DFT results

formula, symmetry, method, mean distance from B to its 3 nearest neighbours [Å], mean distance from Ga to its 3 nearest neighbours [Å]
GaK₂BC₂, "C2/m, #12", DFT-r2SCAN, 1.690, 1.969